| Crystal | Space group | Functional | Mean atomic volume [Å³/atom] |
|---|---|---|---|
| Zr3Hf5N8O4 | Imm2 | DFT-HSE06 | 17.4 |
| Ta2Ti3NbW8Cr2 | Pm | DFT-PBEsol | 15.4 |
| Ba5Se3STe | Cm | DFT-PBEsol | 35.8 |
| Pd2ZrHfGe4 | P4mm | DFT-PBEsol | 16.7 |
| Fe2GeSi | P4/mmm | DFT-PBEsol | 10.9 |
| In4V | Im-3m | MACE-MPA-0 (machine-learned potential) | 25.0 |
| Ni2Cu2ScLa | P-3m1 | PET-OMat-S (machine-learned potential) | 17.5 |
| AgCuPt10 | Cm | DFT-PBEsol | 14.9 |
| TaNbO5 | P4/nmm | DFT-r2SCAN | 14.1 |
| CuNaP6O16 | C2/m | N12 | 12.3 |
| Cd3SnS2Te2 | Pmm2 | DFT-PBEsol | 24.2 |
| BiSbAs2 | Pm | DFT-r2SCAN | 27.8 |
| Y3Pt2AgIn3 | P-62m | MACE-MPA-0 (machine-learned potential) | 22.6 |
| Cu4TiHf2Si4 | Immm | DFT-PBEsol | 14.0 |
| Zr4O4TeS3 | I4mm | MACE-MPA-0+D3(BJ) (machine-learned potential) | 16.2 |
| UHfN2 | P4/mmm | DFT (LDA) | 12.4 |
| Co8NiFeMn10 | I4/mmm | DFT-PBEsol | 11.1 |
| ZrMn2Se4 | P-1 | DFT-r2SCAN | 22.7 |
| Hf4CN | Cmmm | MACE-MPA-0 (machine-learned potential) | 16.0 |
| In2PtZr | P4/mmm | PET-OMat-S (machine-learned potential) | 20.2 |
| Rb2AsOF5 | I4mm | r²SCAN+D3(BJ) | 17.0 |
| Cu2ZrSe3 | P21/m | rev-vdW-DF2 | 21.5 |
| LuLiSe2 | R-3m | r²SCAN+rVV10 | 21.8 |
| Al2AgNaSe4 | I-4 | DFT-r2SCAN | 25.5 |